First-principles data

r²SCAN predicts that Rh2TiIn in P4/mmm has a density of electronic states at εF of 0.58 per eV per atom.
r²SCAN predicts that hexagonal YPd3Cu2 in P6/mmm has a density of electronic states at εF of 0.46 per eV per atom.
r2SCAN+rVV10 predicts that monoclinic RuAuSb6 in C2/m has a density of electronic states at εF of 0.44 per eV per atom.
r²SCAN predicts that monoclinic Ca2Mg6Zn in C2/m has a density of electronic states at εF of 0.48 per eV per atom.
r²SCAN gives monoclinic FeRuSb4 in P2/m a density of electronic states at εF of 0.24 per eV per atom.
r2SCAN+rVV10 predicts that LaZrBi3 in Pbcm has a density of electronic states at εF of 0.41 per eV per atom.
r²SCAN gives tetragonal Mg4GaSn4 in I4/mmm a density of electronic states at εF of 0.43 per eV per atom.
r2SCAN+rVV10 gives monoclinic Li2Cu2NpTe4 in C2/m a density of electronic states at εF of 0.30 per eV per atom.
r²SCAN gives tetragonal HfZrAl2 in P4/mmm a density of electronic states at εF of 0.65 per eV per atom.
r²SCAN gives tetragonal Nb2B in I4/mcm a density of electronic states at εF of 0.54 per eV per atom.
r²SCAN predicts that monoclinic Ta5Nb4Al in C2/m has a density of electronic states at εF of 0.97 per eV per atom.
r²SCAN gives Mg2Ag2Bi in P4/mbm a density of electronic states at εF of 0.44 per eV per atom.
r²SCAN gives monoclinic YSc5As6 in C2/m a density of electronic states at εF of 0.10 per eV per atom.
r²SCAN predicts that hexagonal Ti2VB6 in P6/mmm has a density of electronic states at εF of 0.27 per eV per atom.
r²SCAN gives monoclinic Mg3Ni4Ga2 in C2/m a density of electronic states at εF of 0.48 per eV per atom.
r²SCAN predicts that orthorhombic CaIr2O6 in Pnma has a density of electronic states at εF of 0.28 per eV per atom.
r2SCAN+rVV10 predicts that tetragonal La4ScTe5 in I4/mmm has a density of electronic states at εF of 0.71 per eV per atom.
r²SCAN gives orthorhombic TiAuGaAl in Pmmm a density of electronic states at εF of 0.48 per eV per atom.
r2SCAN+rVV10 gives orthorhombic La5Au2O2 in Fmmm a density of electronic states at εF of 0.57 per eV per atom.
r²SCAN predicts that cubic Ag7As in Fm-3m has a density of electronic states at εF of 0.23 per eV per atom.
r²SCAN gives rhombohedral Ca2Rh3Bi in R-3m a density of electronic states at εF of 0.51 per eV per atom.
r²SCAN gives trigonal FeCo5 in P-3m1 a density of electronic states at εF of 0.77 per eV per atom.
r²SCAN predicts that MnNiPd14 in P4/mmm has a density of electronic states at εF of 1.05 per eV per atom.
r²SCAN predicts that RuB in Immm has a density of electronic states at εF of 0.29 per eV per atom.